We ran r²SCAN+rVV10 with HSE06 band edges on the NaCl(100)/Si3Ge(110) [diamond structure (100)] interface and found that its valence band offset ΔEv (positive if lower in Si3Ge) is -2.62 eV and its conduction band offset ΔEc (positive if lower in Si3Ge) is 3.24 eV.
We ran r²SCAN+rVV10 on a ScSb(100)/ZnSb2O6(100) stack (remark: this method failed a lab check: work of separation) and found that its ideal work of separation is 1.85 J/m^2.
We ran r2SCAN on gamma-AlTi (remark: the magnetic order is undecided) and found that its maximum local magnetic moment is 0.36 μB, its μ0M is 0.00 T, its absolute DOS spin polarization at EF is 0.00 % and its magnetic energy difference ΔE = E_other − EFM (lowest-energy other order) is -1 meV per magnetic atom.
We ran r²SCAN+rVV10 on Fm-3m RbBr(100) on I4/mmm Sr4As2O(001), fit 2 and found that its ideal work of separation is 0.477 J/m^2, its shortest distance across the interface is 3.05 Å and its interface dipole is -0.718 eV.
When an In0.375Al0.625As0.75P0.25/In0.5Al0.5As0.3125P0.6875 heterostructure, coherently strained to (001)-oriented InP is calculated with HSE06 + spin-orbit coupling, the valence band offset ΔEv (positive if lower in In0.5Al0.5As0.3125P0.6875) is 0.118 eV and the theoretical bandgap of In0.375Al0.625As0.75P0.25 is 1.75 eV.
We ran r²SCAN+rVV10 on a CoAl(100)/MgO(100) stack (remark: this method failed a lab check: work of separation) and found that its ideal work of separation is 1.55 J/m^2.
When Fm-3m CaSe(100) on R-3c GaBO3(10-11) is calculated with r²SCAN+rVV10, the ideal work of separation is 0.720 J/m^2, the shortest distance across the interface is 2.11 Å and the interface dipole is -0.669 eV.
We ran r²SCAN+rVV10 with HSE06 band edges on Fm-3m LiF(100) on Pa-3 MgSe2(100) and found that its valence band offset ΔEv (positive if lower in MgSe2) is -5.19 eV and its conduction band offset ΔEc (positive if lower in MgSe2) is 4.00 eV.